Calculated properties

We ran CCSD(T)//ωB97X-D3(BJ) on the gas-phase dissociation Al2Cl6 → AlCl3 + AlCl3 (remark: not checked against measurements) and found that its BDE(0 K) is 1.31 eV.
We ran r²SCAN-D4//ωB97X-D3(BJ) on the Fe(NO)2 + CO dissociation channel of the isolated Fe(CO)(NO)2 molecule (remark: not checked against measurements) and found that its BDE(0 K) is 1.76 eV.
When the gas-phase dissociation ReMe4 → ReMe3 + CH3 is calculated with ωB97M-V//ωB97X-D3(BJ) (remark: not checked against measurements), the BDE(0 K) is 2.71 eV.
We ran PBE0-D3(BJ)//ωB97X-D3(BJ) on the gas-phase dissociation ScCp3 → ScCp2 + Cp (remark: not checked against measurements) and found that its BDE(0 K) is 2.91 eV.
We ran r²SCAN-D4//ωB97X-D3(BJ) on the gas-phase dissociation Rh(Me-amd)(C2H4)2 → Rh(C2H4)2 + Me-amd (Me-amd: N,N'-dimethylacetamidinato) (remark: not checked against measurements) and found that its BDE(0 K) is 3.29 eV.
We ran ωB97M-V//ωB97X-D3(BJ) on the gas-phase dissociation ZrF4(OMe2) → ZrF3(OMe2) + F (remark: not checked against measurements) and found that its BDE(0 K) is 6.78 eV.
When the dissociation of RuH2Cl2 into RuH2Cl and Cl in the gas phase is calculated with ωB97M-V//ωB97X-D3(BJ) (remark: not checked against measurements; a species has a lower, rearranged form), the BDE(0 K) is 3.61 eV.
When the gas-phase dissociation SiCl2(PMe3) → SiCl2 + PMe3 is calculated with CCSD(T)//ωB97X-D3(BJ) (remark: not checked against measurements), the BDE(0 K) is 1.06 eV.